According to r²SCAN+rVV10 with HSE06 band edges, S on Ga's site in Ga2TeS2 (Cc) (site 4a at 0 0.07 0, in the growth that favours it most) has a defect formation energy E^f for a mid-gap Fermi level of 2.74 eV.
According to hybrid DFT (HSE06), P on the Si site paired with P on the Si site (PSi–PSi) in zincblende SiGe (atomically ordered alloy) (remark: P_Si–P_Si can rearrange into a lower defect; P_Si(+1) can rearrange into a lower defect) has a pair binding energy (positive if bound) for (P_Si–P_Si)^{+1} formed from P_Si^{+1} + P_Si^{+1} + e⁻ of -0.11 eV.
According to r²SCAN+rVV10 with HSE06 band edges, a missing As atom (VAs) in GeAs2Te4 (R-3m, no. 166) (at the chemical potential limit most favorable to the defect) has a defect formation energy E^f for a mid-gap Fermi level of -0.41 eV.
At the DFT (r2SCAN) level, the Y3SbO7 (001) surface (Cmcm, no. 63) (Y2O3 termination above 2 O, from the bulk band edges) shows a conduction band minimum below the vacuum level of 0.93 eV.
According to DFT (r2SCAN), a randomly substituted solid solution of Co21GaHfB6 (Fm-3m, no. 225) has an atomic volume of 9.9 Å³ per atom.
According to DD-RSH-CAM, Mo on Te's site in Zn2MoO4(TeO3) (P21) has a (+2/+1) level relative to the valence band maximum of 3.08 eV, a (+2/+1) level's depth below the conduction band minimum of 3.09 eV, a (+1/0) level relative to the valence band maximum of 4.05 eV, a (+1/0) level's depth below the conduction band minimum of 2.12 eV, a (0/-1) level relative to the valence band maximum of 4.91 eV and a (0/-1) level's depth below the conduction band minimum of 1.26 eV.
At the DFT (r2SCAN) level, the (001) facet of strontium osmium oxide (Sr3OsO6) (P-1, no. 2) (half a plane of O termination above Sr) shows a mean E_surf of 0.97 J/m² and a half the trace of the mean surface stress tensor (tensile positive) of 0.6 N/m.
According to r²SCAN with HSE06 band edges, Cl on the O site (ClO) in palladium titanium oxide (PdTiO4) (I41md, no. 109) (8b position, fractional coordinates 0, 0.31, 0.99, equilibrated with the material's decomposition products) (remark: further charges may be stable) has a formation energy at the VBM for charge state +1 of 1.56 eV.
According to r²SCAN+rVV10, the (0001) facet of tungsten molybdenum sulfide (W3MoS8) (P-6m2, no. 187) (S termination above W, S, S, W, S, S and Mo and, on the other side, S termination above W, S, S and Mo) has a mean E_surf of 0.20 J/m², a work of cleavage of 24.7 meV/Å² and a half the trace of the mean surface stress tensor (tensile positive) of 0.0 N/m.
At the DFT (r2SCAN) level, the (100) facet of scandium vanadium oxide (ScV3O9) (C2/c, no. 15) (half a plane of Sc termination above O, from the bulk band edges) shows an IP of 8.32 eV.
At the DFT (r2SCAN) level, N hopping between interstitial positions in bixbyite Y2O3 (triply negative) (remark: In r2SCAN a form with the displaced host atom further from the guest, or the host further rearranged, lies up to 0.3 eV below the lowest compact form; this method missed its lab check) shows a ΔE_m for three-dimensional migration of 2.09 eV.
At the DFT (r2SCAN) level, the (0001) surface of Ca2RhZn3 (R-3m) (ending in half a plane of Rh over Ca) shows a half the trace of the surface stress tensor (tensile positive) of 0.1 N/m.
At the DFT (r2SCAN) level, a random alloy of AlP0.923N0.077 (F-43m) shows an E_f of -0.75 eV per atom.
According to DD-RSH-CAM, a missing Se atom (VSe) in cadmium zinc selenide (CdZnSe2) (Cm, no. 8) (Wyck. 2a, frac. coords. 0.93 0 0.32) (remark: further charges may be stable) has a (+2/0) level relative to the valence band maximum of 1.58 eV and a (+2/0) level's depth below the conduction band minimum of 0.81 eV.
At the DFT (r2SCAN) level, the (010) surface of Sc6As2S (C2/m) (ending in Sc6As2S over Sc6As2S) shows a displacement of surface sulfur atoms away from the middle of the slab of 0.08 Å and a displacement of surface arsenic atoms away from the middle of the slab of -0.03 Å.
At the hybrid DFT (HSE06) level, the BaSc2Si3O10 (001) surface (P21/m, no. 11) (2 O (out of BaO2) termination above Ba (out of BaO2) and Si2O2, from the bulk band edges) shows an IP of 7.63 eV.